vdW-DF-C09 run on Zr3TaSi4Te4 (I4mm) (remark: doubtful: it includes the strain energy of another functional's geometry) finished: mixing energy relative to TaSiTe and ZrSiTe in the P4/nmm structure = 8.963 meV per atom